Calculated properties

crystal  symmetry  method  result
Σ53 (720)[001] symmetric tilt grain boundary in fcc Ir  -  r²SCAN  shortest Ir-Ir distance 2.34 Å
IrO2  P4_2/mnm  rev-vdW-DF2  shortest Ir-Ir distance 3.179 Å; shortest Ir-O distance 1.965 Å; shortest O-O distance 2.436 Å
Ir3Si4  Pnma  rev-vdW-DF2  shortest Ir-Ir distance 2.918 Å; shortest Ir-Si distance 2.325 Å; shortest Si-Si distance 2.628 Å
Ir3Si  I4/mcm  rev-vdW-DF2  shortest Ir-Ir distance 2.721 Å; shortest Ir-Si distance 2.429 Å